First-principles data

Within r²SCAN+U, MnGeTeO6 (space group P312, #149) is found to have an average spin moment per Mn atom including induced moments of 5 μ_B.

Within r2SCAN meta-GGA, TlMgPS4 (space group P21/m) is found to have a P–S nearest-neighbor distance of 2.03 Å, a Mg–S nearest-neighbor distance of 2.54 Å and a Tl–S nearest-neighbor distance of 3.15 Å.

Within r2SCAN meta-GGA, SrNiPtGe2 (space group I-4m2, #119) is found to have an energy width ΔE of the hyperbolic window of 0.00 eV and an average interband ε₂ between 800 and 2500 nm of 20.

ilmenite-type MnTiO3 was studied in r²SCAN+U, where its Pugh's ratio B/G equals 2.55, its compressional wave velocity equals 7.65 km s⁻¹, its speed of sound (transverse waves) equals 3.88 km s⁻¹, its mean sound velocity vm equals 4.35 km s⁻¹, its ΘD equals 584 K and its minimal lattice thermal conductivity (k_min) equals 1.7 W m-1 K-1.